{"formula": "GaAlB₂N₄", "sg": "P3m1", "xc": "PBE+D3(BJ)", "volume [Å³/atom]": 9.6}
{"formula": "Na₃Cl₂I", "sg": "P3̄m1", "case": "+2.4% biaxial strain in the (0001) plane", "xc": "LDA", "volume [Å³/atom]": 24.2}